Calculated properties

Calculations on the (Pt_Si–Sb_Si) defect complex in diamond cubic Si (total magnetic moment 1 μB for q = 0 and 0 μB for q = -1) with DD-r²SCAN (remark: the spin is unsure; such values missed their lab check) yield a vertical emission energy for radiative electron capture at charge state 0 of 0.06 eV, a vertical optical transition energy for electron ionization at q = -1 of 0.41 eV, an E_em for hole capture at q = -1 (vertical, if radiative) of 0.74 eV and a vertical optical ionization energy, hole to the valence band, initial charge state 0 of 1.09 eV.
Calculations on a surface Ge atom (bonded to 3 Ge, and to N of the adsorbate; 0.4 Å below the adsorbate-free surface's top heavy atom) beside the adsorbed product of the step ZrCp(NMe2)3 → Zr(C5H5)(NMe2)2* + NMe2* on p(2×2) asymmetric-dimer reconstruction of clean Ge(100) (adsorbed at a surface density of 0.78 × 10¹⁴ per cm²) with HSE06 ΔSCF on r²SCAN+rVV10 geometries (remark: its lab check passed, but had no case like this; a 3p hole stands in for the 3d one; the product may have lower forms) yield a Ge 3d5/2 BE (vs. E_vac of the adsorbate-free surface, one-point calibration to experiment) of 33.81 eV and a Ge 3d5/2 CLS relative to the substrate component of -0.01 eV.
With DD-PBE0 on HSE06 geometries, we obtain for interstitial W in zinc-blende GaAs (space group F-43m) (charge +3, spin 3/2, about Td symmetry, nucleus: As with 4 Ga at 2.44 to 2.45 Å, 8.52 Å from the atom with the most spin, mean of 12 alike) an eQV_zz/h at the ⁷⁵As nucleus of 9.05 MHz and a N↑ − N↓ in the atom's Voronoi cell of 0.003 electrons.
With r²SCAN, we obtain for the (B_Ga–Mn_Ga) defect complex in alpha-GaN (charge -1, C1 symmetry, local vibrational mode: the 2nd highest of 7) (remark: may lie within the host's longitudinal optical band) an angle between the c axis and the displacement of the defect B atom of 38 °.
Calculations on the (C_N–Vac_O) defect complex in sinoite (Si2N2O) (most favourable atomic arrangement for each defect charge) with r²SCAN (remark: not checked against measurements) yield a relaxation volume in charge state -1 with the Fermi level at the valence band maximum of -0.4 Å3, a relaxation volume (charge state -1, electron reservoir at the CBM) of -11.1 Å3, a linear strain dependence of the formation energy under in-plane biaxial tension on (001), defect charge -1, Fermi level pinned at the valence band edge of 104 meV/% and a dE_f/dε (uniaxial stress ∥ [100], tensile ε > 0, q = -1, E_F = E_VBM) of 123 meV/%.
Calculations on the (Si_Hf–Ta_Hf) defect complex in o-HfO2 (space group #29) (most favourable atomic arrangement for each defect charge) with DD-r²SCAN (remark: not checked against measurements) yield a relaxation volume in charge state +1 with the Fermi level at the valence band maximum of -3.0 Å3, a relaxation volume (charge state +1, electron reservoir at the CBM) of -1.2 Å3, a linear strain dependence of the formation energy under in-plane biaxial tension on (001), defect charge +1, Fermi level pinned at the valence band edge of -39 meV/% and a dE_f/dε (uniaxial stress ∥ [100], tensile ε > 0, q = +1, E_F = E_VBM) of -92 meV/%.
With r²SCAN, we obtain for an In atom (bonded to 6 O; 2.85 Å from the defect) at interstitial H (charge +1; as a hydroxyl; nearest metals Ga at 2.4 Å, In at 2.5 Å, In at 2.8 Å, In at 2.9 Å and In at 3.0 Å) in amorphous In-Ga-Zn oxide (In:Ga:Zn = 3:2:1) (remark: not checked against measurements; a learned potential made the glass; without the cell's charged background, about 0.2 eV higher per unit of positive charge; with the core hole its sign may differ) an initial-state In 1s core-level binding energy shift relative to the In average in the defect-free film of 0.39 eV and an initial-state ΔBE(In 1s) vs. the same atom without the defect of 0.41 eV.
With ωB97M-V//r²SCAN+rVV10, we obtain for C2H4 on an initially clean (100) surface of Si0.5Ge0.5 with tilted (buckled) dimers in a p(2×2) arrangement (coverage 0.82 × 10¹⁴ cm⁻², molecular state) (remark: the same calculation in r2SCAN+rVV10 missed its lab check; one random arrangement of the alloy) an adsorbate binding energy E_b (more negative = stronger binding) of -1.86 eV.